Computed values

crystal & space group & functional & density [g/cm³] & energy above competing phases [meV/atom] & cohesive energy [eV/atom] \\
\hline
AlI3Cl6 & C2/c, No. 15 & r2SCAN+rVV10 & 3.22 & 6 & 2.48 \\
Ca2CdSbP & Cmc21, No. 36 & r2SCAN & 4.35 & 19 & 3.24 \\